Computed values

cubic ZrIrP (F-43m) by r2SCAN => density ρ 9.61 g cm⁻³, decomposition energy ΔEd (compound minus competing phases) 182 meV/atom, cohesive energy Ec 6.48 eV per atom
monoclinic NH4PBr4 (C2/m) by r²SCAN+D4 => density ρ 2.67 g cm⁻³, decomposition energy ΔEd (compound minus competing phases) 25 meV/atom
orthorhombic TbTaON2 (Pnma) by PBE => density ρ 10.17 g cm⁻³, decomposition energy ΔEd (compound minus competing phases) 36 meV/atom
Pt3Al2 (C2/m) by PBE => density ρ 14.30 g cm⁻³, decomposition energy ΔEd (compound minus competing phases) 25 meV/atom, cohesive energy Ec 5.60 eV per atom, total density of states (TDOS) at EF 0.28 per eV per atom
rhombohedral LaLu2Zn9 (R-3m) by r2SCAN => density ρ 8.37 g cm⁻³, decomposition energy ΔEd (compound minus competing phases) 23 meV/atom, cohesive energy Ec 2.51 eV per atom, total density of states (TDOS) at EF 0.52 per eV per atom
orthorhombic CeFe5P3 (Cmcm) by PBE => density ρ 7.14 g cm⁻³, cohesive energy Ec 5.08 eV per atom, total density of states (TDOS) at EF 0.86 per eV per atom
K2IrBr6 (P4/mnc) by r2SCAN => density ρ 4.53 g cm⁻³, decomposition energy ΔEd (compound minus competing phases) -25 meV/atom, cohesive energy Ec 2.97 eV per atom
TiMn2 (P63/mmc) by PBE => density ρ 6.92 g cm⁻³, decomposition energy ΔEd (compound minus competing phases) -59 meV/atom, cohesive energy Ec 4.62 eV per atom, total density of states (TDOS) at EF 1.42 per eV per atom
triclinic Cu2GeO5 (P-1) by r²SCAN+rVV10 => density ρ 5.69 g cm⁻³, decomposition energy ΔEd (compound minus competing phases) 119 meV/atom, cohesive energy Ec 4.33 eV per atom
tetragonal Li7AsF4 (I4/mmm) by r2SCAN => density ρ 2.61 g cm⁻³, decomposition energy ΔEd (compound minus competing phases) 94 meV/atom, cohesive energy Ec 3.75 eV per atom
orthorhombic Cs2EuMg2Te4 (Ibam) by PBE => density ρ 4.10 g cm⁻³, decomposition energy ΔEd (compound minus competing phases) 5 meV/atom, cohesive energy Ec 2.91 eV per atom
layered lithium manganese(III) oxide by r²SCAN+U+rVV10 => density ρ 4.28 g cm⁻³, decomposition energy ΔEd (compound minus competing phases) 13 meV/atom [observed: LiMnO2 (orthorhombic, Pmmn): density 4.2 g/cm³]
rocksalt tin arsenide by r2SCAN => density ρ 6.77 g cm⁻³, cohesive energy Ec 3.11 eV per atom, total density of states (TDOS) at EF 0.307 per eV per atom
rhombohedral KNi3Be2Sb2 (R-3m) by r²SCAN+rVV10 => density ρ 5.89 g cm⁻³, decomposition energy ΔEd (compound minus competing phases) 70 meV/atom, cohesive energy Ec 4.00 eV per atom, total density of states (TDOS) at EF 0.47 per eV per atom
cubic Fe6NiInH2 (Fm-3m) by r2SCAN => density ρ 8.05 g cm⁻³, decomposition energy ΔEd (compound minus competing phases) 155 meV/atom, cohesive energy Ec 3.87 eV per atom, total density of states (TDOS) at EF 0.64 per eV per atom
orthorhombic FeTaCl8 (Cmcm) by r²SCAN+U+rVV10 => density ρ 3.22 g cm⁻³, decomposition energy ΔEd (compound minus competing phases) 41 meV/atom